DFT results

Calculations on Mn2Co3Si2 in #71 with DFT (r2SCAN) yield a magnetic moment of 1.20 μB per atom.

With r²SCAN+rVV10, we obtain for Bi2SeS2 in #160 a magnetic moment of 0.00 μB per atom.

Calculations on MnPtAl in #194 with DFT (r2SCAN) yield a magnetic moment of 1.34 μB per atom.

With vdW-DF-cx, we obtain for YAlC in Cmcm a magnetic moment of 0.00 μB per atom.

With r²SCAN+U, we obtain for Cs2CoTeO6 in #164 (remark: the magnetic order is undecided) a magnetic moment of 0.10 μB per atom.

With r²SCAN+D4, we obtain for Y2ScC2 in #164 a magnetic moment of 0.00 μB per atom.

With DFT (r2SCAN), we obtain for PdSe in P42/m a magnetic moment of 0.00 μB per atom.

Calculations on In6Te11Se4 in #8 with r²SCAN+rVV10 yield a magnetic moment of 0.00 μB per atom.

Calculations on Ti2CuZn in #225 with DFT (r2SCAN) yield a magnetic moment of 0.42 μB per atom.

Calculations on BaC in #12 with DFT (r2SCAN) yield a magnetic moment of 0.00 μB per atom.

Calculations on Y3O2NS in #194 with hybrid DFT (HSE06) yield a magnetic moment of 0.00 μB per atom.

With hybrid DFT (HSE06), we obtain for La3Sc5O12 in #230 a magnetic moment of 0.00 μB per atom.